DFT results

Ba₃O₄Zn (space group R3̄c), neutral Va_Ba center, supercell size: 32 atoms / r2SCAN / average displacement of first-nearest-neighbor atoms away from the defect site: 0.230 Å / maximum atomic displacement in the host lattice: 0.315 Å